The reaction Al (adatom) + Ga (top layer) → Al (top layer) + Ga (adatom) (incorporation of an adatom) on GaN(101̄0) clean surface (1.32 nm² supercell) was studied in r²SCAN+rVV10 (remark: not checked against measurements), where its incorporation energy (negative if favourable) equals -1.68 eV.
The reaction Si (adatom) + Sb (top layer) → Si (top layer) + Sb (adatom) (incorporation of an adatom) on clean Si(001)-(2×1) with its surface layer replaced by Sb (2.36 nm² supercell) was studied in rev-vdW-DF2//r²SCAN+rVV10 (remark: not checked against measurements; includes a rearrangement of the surface; its electronic state is in doubt), where its incorporation energy (negative if favourable) equals -0.28 eV.
Within HSE06-D3(BJ)//r²SCAN+rVV10, the reaction Sb (adatom) + As (top layer) → Sb (top layer) + As (adatom) (incorporation of an adatom) on AlAs(110) clean surface (1.36 nm² supercell) (remark: not checked against measurements) is found to have an incorporation energy (negative if favourable) of 0.52 eV.
The reaction Si (adatom) + In (top layer) → Si (top layer) + In (adatom) (incorporation of an adatom) on clean InN(11-20) (1.40 nm² cell) was studied in r²SCAN+rVV10 (remark: not checked against measurements; includes a rearrangement of the surface), where its incorporation energy (negative if favourable) equals -3.18 eV.
The reaction As (adatom) + Si (top layer) → As (top layer) + Si (adatom) (incorporation of an adatom) on clean Si(001)-2×1 at an in-plane strain of −3.0% (2.22 nm² supercell) was studied in rev-vdW-DF2//r²SCAN+rVV10 (remark: not checked against measurements), where its incorporation energy (negative if favourable) equals -0.42 eV.
Within HSE06-D3(BJ)//r²SCAN+rVV10, the reaction P (adatom) + As (top layer) → P (top layer) + As (adatom) (incorporation of an adatom) on GaAs(110) clean surface (1.35 nm² supercell) (remark: not checked against measurements) is found to have an incorporation energy (negative if favourable) of -0.13 eV.
The reaction Al (adatom) + Ge (top layer) → Al (top layer) + Ge (adatom) (incorporation of an adatom) on bare Ge(001)-2×1 surface (2.56 nm² supercell) was studied in HSE06-D3(BJ)//r²SCAN+rVV10 (remark: not checked against measurements), where its incorporation energy (negative if favourable) equals -0.15 eV.
Within rev-vdW-DF2//r²SCAN+rVV10, the reaction Sn (adatom) + Si (top layer) → Sn (top layer) + Si (adatom) (incorporation of an adatom) on clean Si(001)-2×1, strained by +3.0% in its plane (2.51 nm² cell) (remark: not checked against measurements; includes a rearrangement of the surface) is found to have an incorporation energy (negative if favourable) of 0.25 eV.